LAK + Boltzmann transport with a constant mean free path run on CuZrGeAs [P4/nmm, No. 129], cell and coordinates from the r²SCAN meta-GGA (remark: not checked against measurements) finished: relative resistivity change in a transverse magnetic field (orbital effect, averaged over three axes, B times mean free path of 100 T nm) = 4.0 %, relative resistivity change in a transverse magnetic field (orbital effect, averaged over three axes, B times mean free path of 1000 T nm) = 130 %, longitudinal orbital MR (three-axis average, field × mean free path = 100 T nm) = 2.4 %, longitudinal orbital MR (three-axis average, field × mean free path = 1000 T nm) = 68 %